Crystal  Space group  System  Method  Remark  Tr(κ$_{L}$)/3 at 500 K from DFT (r2SCAN) and the Boltzmann transport equation [W m-1 K-1]  r2SCAN BTE phonon thermal conductivity κ$_{ph}$ in the direction of poorest heat conduction at 500 K [W m-1 K-1]  κ$_{L}$,max/κ$_{L}$,min at 500 K (r2SCAN, BTE)
MnAc$_{2}$O$_{5}$  #62  temperature: 500  Boltzmann equation in r2SCAN  without scattering by spins  1.35  1.00  1.82